Formula	System	Functional	Remark	Result
clean Ag(111)	ordered monolayer of the alcohol C10H5F17O (R-OH → RO* + ½ H2, R = 1H,1H,2H,2H-perfluorodecyl)	optB88-vdW on rev-vdW-DF2 geometries	not checked against measurements; a small difference, which magnifies errors	reaction energy ΔEr per molecule inserted into the monolayer (from 2.32 to 2.78 molecules/nm², negative if downhill) -1.2 eV; reaction energy ΔEr per molecule inserted into the monolayer (from 2.78 to 3.47 molecules/nm², negative if downhill) -0.8 eV
clean Al(111)	ordered monolayer of the amine C6H7N (R-NH2 → RNH2*, R = phenyl)	optB88-vdW on rev-vdW-DF2 geometries	not checked against measurements; a thicker slab binds a little more weakly; a small difference, which magnifies errors; at one density or more, not every molecule is bonded to the surface	reaction energy ΔEr per molecule inserted into the monolayer (from 3.63 to 4.15 molecules/nm², negative if downhill) -1.7 eV; reaction energy ΔEr per molecule inserted into the monolayer (from 4.15 to 4.84 molecules/nm², negative if downhill) -0.4 eV